DFT (LDA) run on ordered Mo0.25W0.75Se2, isolated sheet (remark: doubtful: it includes the strain energy of another functional's geometry) finished: mixing energy relative to isostructural MoSe2 and WSe2 sheets = -1.226 meV/atom